Sc on Si's site next to interstitial F in 4H-SiC in P63mc (4H polytype, charge -1, spin 1/2, on the quasi-cubic site of Si, about C1 symmetry, nucleus: Sc with 1 F at 2.11 Å and 4 C at 2.11 to 2.26 Å, part of the defect, 2.26 Å from the atom with the most spin) was studied in r2SCAN on HSE06 geometries (remark: this charge is never the stable one), where its net unpaired spin inside the atomic Voronoi polyhedron equals 0.097 electrons.
Te on Si's site next to Te on Si's site in diamond cubic Si in Fd-3m (charge +1, spin 1/2, about C3v symmetry, nucleus: Si with 3 Si at 2.33 to 2.35 Å and 1 Te at 2.57 Å, 4.88 Å from the atom with the most spin, mean of 3 alike) was studied in DD-PBE0 on HSE06 geometries (remark: probably depends on the cell's size), where its net unpaired spin inside the atomic Voronoi polyhedron equals 0.011 electrons.
Within PBEsol on HSE06 geometries, F on O's site next to La on Hf's site in monoclinic HfO2 in P21/c (charge +1, spin 1/2, on the O site with 3 Hf at a mean 2.08 Å, about C1 symmetry, nucleus: Hf with 7 O at 2.02 to 2.46 Å, 2.04 Å from the atom with the most spin) is found to have a net unpaired spin inside the atomic Voronoi polyhedron of -0.009 electrons.
A substitutional cobalt dopant in diamond (C) (charge -2, spin 3/2, about Td symmetry, nucleus: Co with 4 C at 1.78 Å, part of the defect and with the most spin) was studied in DD-PBE0 on HSE06 geometries, where its net unpaired spin inside the atomic Voronoi polyhedron equals 1.914 electrons.
Interstitial Ta in zinc-blende GaAs in F-43m (charge +1, spin 1, about C3v symmetry, nucleus: Ga with 4 As at 2.44 to 2.45 Å, 4.7 Å from the atom with the most spin, mean of 6 alike) was studied in HSE06, where its net unpaired spin inside the atomic Voronoi polyhedron equals 0.007 electrons, its site-projected net spin of s character (PAW sphere) equals 0.003 electrons and its net p-electron spin within the atom's projector augmented-wave sphere equals 0.003 electrons.
An interstitial rhodium atom in β-Si3N4 in P63/m, No. 176 (charge +2, spin 1/2, about Ci symmetry, nucleus: Si with 4 N at 1.72 to 1.80 Å, 3.45 Å from the atom with the most spin, mean of 2 alike) was studied in DD-PBE0 on HSE06 geometries, where its net unpaired spin inside the atomic Voronoi polyhedron equals 0.000 electrons.
Within DD-PBE0 on HSE06 geometries, Mo on Ti's site in tetragonal SrTiO3 in I4/mcm (charge -1, spin 3/2, about C4h symmetry, nucleus: Mo with 6 O at 2.02 Å, part of the defect and with the most spin) (remark: some of the distortion may be the host's own) is found to have a net unpaired spin inside the atomic Voronoi polyhedron of 1.761 electrons.
Ga on Si's site next to Mg on Si's site in α-quartz SiO2 in P3221 (charge 0, spin 1/2, about C1 symmetry, nucleus: Si with 4 O at 1.56 to 1.64 Å, 3.96 Å from the atom with the most spin) was studied in r2SCAN on HSE06 geometries, where its net unpaired spin inside the atomic Voronoi polyhedron equals 0.000 electrons.